{"formula": "AlEt3 adsorbed on bare Si(100), with buckled dimers (p(2×2))", "case": "coverage 0.85 per nm², intact", "xc": "r2SCAN+rVV10", "remark": "at best metastable, as a reacted form is lower in r2SCAN+rVV10", "minimum Al-Si distance between adsorbate Al and surface Si [Å]": 2.56, "largest-magnitude change in Al-C bond length on adsorption (signed) [Å]": 0.069, "largest-magnitude change in C-H bond length on adsorption (signed) [Å]": 0.045, "largest change in d(C–C) from the free to the adsorbed molecule [Å]": -0.021}
{"formula": "vapor-phase conversion of SiF4 and Si2H6 into SiHF3 and SiH3SiH2F by exchange of ligands", "xc": "transition-state theory with Eckart tunneling on CCSD(T)//ωB97X-D3(BJ)", "remark": "not checked against measurements", "log10 of the bimolecular rate constant in cm³/(molecule·s) at 100 °C (high-pressure limit)": -39.9, "log10 of the bimolecular rate constant in cm³/(molecule·s) at 200 °C (high-pressure limit)": -34.3, "log10 of the bimolecular rate constant in cm³/(molecule·s) at 300 °C (high-pressure limit)": -30.7, "log10 of the bimolecular rate constant in cm³/(molecule·s) at 400 °C (high-pressure limit)": -28.1}
{"formula": "amorphous InGaZnO4 quenched at 3 K/ps", "case": "O atom (bonded to 2 In, 1 Ga and 1 Zn; 3.07 Å from the defect) at an O vacancy holding one H (charge -1; as H on metal; the missing O was bonded to 2 In, 1 Ga and 1 Zn; nearest metals In at 1.3 Å, In at 2.1 Å, Ga at 2.3 Å, Zn at 2.7 Å and Ga at 3.4 Å)", "xc": "LAK on r2SCAN geometries", "remark": "such values missed their lab check; a learned potential made the glass; metals trap two of the electrons, and in HSE06 such forms are almost never as stable as charge +1", "¹⁷O quadrupole coupling constant (C_Q) [MHz]": -2.83}
{"formula": "a Si dangling bond (backed by two N and one O) near the interface of Si4O5N2 on Si(001)", "case": "1.9 Å into the amorphous Si4O5N2 from interface 1, total charge 0, reaction: Si-H → bare Si + H on a nearby anion", "xc": "r2SCAN + harmonic transition-state theory", "remark": "one path at one site in one model; only H's modes are counted; no tunnelling; not checked against measurements", "kH/kD for the forward reaction at 125 °C": 2.4, "kH/kD for the forward reaction at 400 °C": 1.8, "deuterium kinetic isotope effect (kH/kD) for the backward reaction at 125 °C": 4.1, "deuterium kinetic isotope effect (kH/kD) for the backward reaction at 400 °C": 2.5}
{"formula": "adsorbate-free wurtzite ZnO(10-10)", "case": "ligand transfer O* + NbF5 → O-NbF4* + F*, which hands F to a top Zn atom (originally bonded to 3 O), 1.34 nm² cell", "xc": "r2SCAN+rVV10", "bond length of the newly formed F–Zn bond in the product state [Å]": 1.91, "bond length of the newly formed Nb–O bond in the product state [Å]": 1.91}
{"formula": "GaN(10-10), with one NH2 on each top Ga and one H on each top N", "case": "reaction N-H* + N-GaMe2* → (N)2GaMe* + CH4 (later ligand exchange; following N-H* + GaMe3 → N-GaMe2* + CH4; the grafted Ga is bonded to one N and one NH2 of the surface), 0.99 nm² cell", "xc": "ωB97M-V//r2SCAN+rVV10", "remark": "r2SCAN+rVV10 missed its lab check on barriers; a lower path may exist; other bonds change too", "Eb,rev referenced to the adsorbed products [eV]": 1.35}
{"formula": "AlCl3 adsorbed on θ-CuAl2(001) with Al termination", "xc": "rev-vdW-DF2", "minimum Al(ads)-Al(surf) bond distance [Å]": 2.54, "nearest surface Al distance from adsorbate Cl [Å]": 2.41, "longest aluminum-chlorine bond length in the adsorbate [Å]": 2.33}
{"formula": "reaction Al(N(CH3)2)2(CH3)* → Al(N(CH3)2)2* + CH3* on Al-terminated Al3Ta(110)", "xc": "harmonic transition-state theory on rev-vdW-DF2", "remark": "this method missed its lab check on barriers", "log10(k1/s⁻¹), forward step, T = 200 °C": 2.0, "log10(k1/s⁻¹), forward step, T = 300 °C": 4.0, "log10(k1/s⁻¹), forward step, T = 400 °C": 5.4, "log10(k_rev/s⁻¹) at 300 °C, per site at unit coverages": 7.6, "log10 of the probability of reaction per surface impingement from the gas at 300 °C": 0.0}
{"formula": "gas-phase dissociative ionization e⁻ + GaMe3(C2H4) → GaMe2(C2H4) + CH3⁺ + 2 e⁻", "xc": "ωB97M-V//ωB97X-D3(BJ)", "remark": "not checked against measurements", "thermochemical threshold at 0 K [eV]": 12.50}
{"formula": "rutile TiO2 with 2 Ti replaced by Al and 1 oxygen vacancy in a supercell of 16 formula units", "case": "lowest arrangement found, (100) film at -2% biaxial strain, space group Cm, the ideal rutile cell's axes, single domain at 0 K and fixed strain", "xc": "DFT-PBEsol", "remark": "the same calculation in r2SCAN+rVV10 missed its lab check; the rutile cell can't hold a distortion that may lower it; the cell is polar, so this may be a frozen ferroelectric's response; undoped rutile TiO2 comes out much too soft", "smallest principal static dielectric constant εs,min": 58.7, "median eigenvalue of the static permittivity tensor εs": 143, "largest principal static dielectric constant": 341}
{"formula": "single Ru atom adsorbed on a pseudomorphic Ni bilayer on Co(0001)", "xc": "RPBE", "remark": "the same calculation in r2SCAN+rVV10 missed its lab check on metal adatoms; the added element's arrangement is assumed", "adsorption energy relative to the free atom (negative = bound) [eV]": -4.084}
{"formula": "WSi2", "sg": "I4/mmm, tetragonal", "case": "free-standing [100] NW (diameter 1.65 nm), 51 atoms per repeat, as W17Si34", "xc": "DFT-r2SCAN", "remark": "magnetic here, unlike the bulk, perhaps spuriously; functionals differ widely on its moments", "electronic density of states at the Fermi energy, N(EF) [states/(eV atom)]": 0.385}
{"formula": "B2 NiAl", "sg": "Pm-3m", "case": "Ni on Al's site", "xc": "DFT-r2SCAN", "remark": "not checked against measurements", "principal value of the isotropic elastic dipole tensor, P (positive = expansive) [eV]": -3.4}
{"formula": "gaseous SnMe3I⁻", "case": "doublet, anion of: iodotrimethyltin", "xc": "ωB97X-D3(BJ)", "Sn Hirshfeld charge [e]": 0.26, "lowest net Hirshfeld charge of an individual CH₃ ligand [e]": -0.25, "most positive Hirshfeld partial charge among the CH3 ligands [e]": -0.23, "I Hirshfeld charge [e]": -0.54, "Hirshfeld ρs(Sn)": 0.52, "lowest integrated Hirshfeld spin density on a single CH3 ligand": 0.04}
{"formula": "t-ZrO2 (101) slab in vacuum (P42/nmc, 10 cation layers)", "case": "indexed on a 3.6 × 3.6 × 5.2 Å cell, bare", "xc": "LDA on r2SCAN+rVV10 geometries", "remark": "not checked against measurements", "surface energy per unit area (mean of both faces) [J/m2]": 1.4, "relative energy with the bulk monoclinic (P21/c) phase set to zero [meV per cation]": 256.4, "energy of the uncleaved crystal above the bulk monoclinic phase (space group P21/c) [meV per cation]": 54.7, "abs(E_vac(top face) − E_vac(bottom face)) [eV]": 0.00}
{"formula": "the gas-phase reaction LaCl2 → LaCl + Cl", "xc": "a collision-limit estimate on CCSD(T)//PBE0-D3(BJ)", "remark": "not checked against measurements; a ground state's spin is unsure", "upper limit of log10 k∞ (k∞ in s⁻¹) at 200 °C": -38.0, "upper limit of log10 k∞ (k∞ in s⁻¹) at 300 °C": -28.7, "upper limit of log10 k∞ (k∞ in s⁻¹) at 400 °C": -22.1}
{"formula": "bare amorphous Al2O3", "case": "tetrakis(ethylmethylamido)hafnium adsorbed, 1.11 nm² cell", "xc": "HSE06-D3(BJ)//r2SCAN+rVV10", "remark": "not checked against measurements; crowded by its periodic images; includes a rearrangement of the surface; one patch of a glass that a learned potential made", "adsorption energy for molecular (undissociated) adsorption, negative if favorable [eV]": -4.66}
{"formula": "AlAs", "case": "complex formed by the hydrogen interstitial and a vacant arsenic site, in its lowest form at each charge", "xc": "DD-r2SCAN", "remark": "not checked against measurements", "(0/+2) level relative to the valence band maximum [eV]": 0.97, "pressure derivative of the (+2/0) level position above the valence-band maximum [meV/GPa]": -76, "d(EC − ET)/dp, +2/0 level [meV/GPa]": 58}
{"formula": "amorphous oxide with a metal composition of In:Ga:Zn = 3:2:1", "case": "O atom (bonded to 2 Ga and 1 Zn at 1.83 to 1.94 Å), defect-free, quenched sample 2", "xc": "HSE06 on r2SCAN geometries", "remark": "such values missed their lab check; a learned potential made the glass", "¹⁷O quadrupole coupling constant (C_Q) [MHz]": 4.79}
{"formula": "amorphous oxide with a metal composition of In:Ga:Zn = 1:4:1", "case": "O atom (bonded to 2 Ga and 1 Zn; 3.49 Å from the defect) at interstitial H (charge -1; as a hydroxyl; nearest metals Ga at 2.4 Å, Zn at 2.6 Å, In at 2.8 Å, In at 2.9 Å and Ga at 3.2 Å)", "xc": "DFT-r2SCAN", "remark": "not checked against measurements; a learned potential made the glass; metals trap two of the electrons, and in HSE06 such forms are almost never as stable as charge +1; without the cell's charged background, about 0.2 eV higher per unit of positive charge; with the core hole its sign may differ", "initial-state oxygen 1s core-electron binding energy minus its mean value in the film without defects [eV]": 0.53, "initial-state ΔBE(O 1s) vs. the same atom without the defect [eV]": -0.22}
{"formula": "metal-insulator-metal stack (amorphous Al2O3, TiN(001) electrodes)", "case": "N atom (bonded to 5 Ti at 2.03 to 2.15 Å; in the electrode's outer plane) in a stack", "xc": "DFT-r2SCAN", "remark": "one small model of the interface; the stack has a lower, rebuilt form", "Bader partial charge q of nitrogen (ground state) [e]": -1.74}
{"formula": "S_Ir in Ir(111) (site depth 4.4 Å)", "xc": "rev-vdW-DF2", "height of S relative to the top atomic plane of the clean surface [Å]": -4.45, "off-site displacement of S [Å]": 0.56, "r(S–nearest Ir) [Å]": 2.32, "net Bader charge of S [e]": -0.13, "greatest distance moved by a host atom [Å]": 0.07}
{"formula": "polar orthorhombic (Pca21) HfO2 with 50% Zr on the cation sites, the dopants filling adjacent cation planes in turn, normal to the b axis", "case": "stress-free, Hf16Zr16O64 cell, single domain, axis 1 the long one and 3 along the polarization as counted from fluorite", "xc": "r2SCAN+rVV10", "remark": "not checked against measurements", "piezoelectric constant e33 [C/m2]": -1.53, "piezoelectric constant e31 [C/m2]": -1.60, "piezoelectric constant e32 [C/m2]": -1.65, "piezoelectric constant e15 [C/m2]": -0.24, "piezoelectric constant e24 [C/m2]": 0.68}
{"formula": "α-PdCl2(110)", "case": "reaction Pd(CO)* + 2 Cl* → Pd vacancy + PdCl2(CO)(g) at a top Pd atom (originally bonded to 4 Cl), 1.55 nm² cell", "xc": "RPBE//r2SCAN+rVV10", "remark": "not checked against measurements", "E_des(etch product) [eV]": 1.05}